DFT results

At the PET-OMat-S (machine-learned potential) level, a neutral Ru antisite on the In site (14-fold site) in YRuIn3 (Pm-3m) (vs. pure elements, 30 atoms/cell) shows a formation energy of 1.13 eV.
At the MACE-MPA-0 (machine-learned potential) level, a neutral Ge antisite on the P site in Ge3P4 (P-43m) (in the germanium-rich limit, using a cell of 28 atoms) shows a formation energy of 0.16 eV.